Calculated properties

## La₂MgAg₃Ga₄ (space group P-4m2)
DFT (r2SCAN) results
density of states at the Fermi level: 0.49 per eV per atom

## LiCa₂Al (space group Fm-3m)
DFT (r2SCAN) results
density of states at the Fermi level: 0.63 per eV per atom

## Hf₄AuGa₃ (space group Pmm2)
DFT (r2SCAN) results
density of states at the Fermi level: 0.65 per eV per atom

## Ba3Sc2Cr2As2O5 (space group I4/mmm)
DFT (r2SCAN) results
density of states at the Fermi level: 0.32 per eV per atom

## Ir₂PtZn₄ (space group Cmmm)
DFT (r2SCAN) results
density of states at the Fermi level: 0.37 per eV per atom

## Au8Al2Si (space group Immm)
DFT (r2SCAN) results
density of states at the Fermi level: 0.27 per eV per atom

## Ti₃IrO (space group I4/mcm)
DFT (r2SCAN) results
density of states at the Fermi level: 0.54 per eV per atom

## Sn4Bi (space group R-3m)
r²SCAN+rVV10 results
density of states at the Fermi level: 0.54 per eV per atom